First-principles data

rhombohedral ordered Sr0.75Ca0.25Si2 [R32, #155] was studied in r²SCAN, where its elastic constant C11 equals 115 GPa, its elastic constant C12 equals 42.8 GPa, its elastic constant C13 equals 35.1 GPa, its elastic constant C33 equals 129 GPa, its elastic constant C44 equals 31.1 GPa and its elastic constant C14 equals -14.8 GPa.
Within r²SCAN, rhombohedral Ti2FeIrSb2 [R3m, #160] is found to have an elastic constant C11 of 213 GPa, an elastic constant C12 of 90.5 GPa, an elastic constant C13 of 88.5 GPa, an elastic constant C33 of 222 GPa, an elastic constant C44 of 66.7 GPa and an elastic constant C14 of -4.2 GPa.
Within r²SCAN, orthorhombic Sc3Hf3FeTe2 [Amm2, #38] is found to have an elastic constant C44 of 40.9 GPa, an elastic constant C55 of 70.3 GPa and an elastic constant C66 of 71.4 GPa.
monoclinic Mg3Al14O24 [Cm, #8] was studied in r²SCAN, where its elastic constant C11 equals 383 GPa, its elastic constant C12 equals 90.1 GPa, its elastic constant C13 equals 116 GPa, its elastic constant C22 equals 396 GPa, its elastic constant C23 equals 137 GPa and its elastic constant C33 equals 345 GPa.
Within r²SCAN, trigonal Ba3SnGe2O8 [P-3m1, #164] is found to have an elastic constant C11 of 107 GPa, an elastic constant C12 of 54.8 GPa, an elastic constant C13 of 52.3 GPa, an elastic constant C33 of 149 GPa, an elastic constant C44 of 27.2 GPa and an elastic constant C14 of -12.7 GPa.
Within r2SCAN+rVV10, triclinic C18H16CuNa2O16 [P-1, #2] is found to have an elastic constant C44 of 6.6 GPa, an elastic constant C55 of 36.2 GPa, an elastic constant C66 of 9.8 GPa, an elastic constant C14 of -1.9 GPa, an elastic constant C15 of -6.8 GPa and an elastic constant C16 of 8.2 GPa.
Within r²SCAN, monoclinic Zr4CoPdP2 [Pm, #6] is found to have an elastic constant C46 of 8.8 GPa.
Within r²SCAN, triclinic platinum digermanide (PtGe2) [P-1, #2] is found to have an elastic constant C44 of 60.0 GPa, an elastic constant C55 of 52.2 GPa, an elastic constant C66 of 42.7 GPa, an elastic constant C14 of -11.5 GPa, an elastic constant C15 of 27.4 GPa and an elastic constant C16 of -18.6 GPa.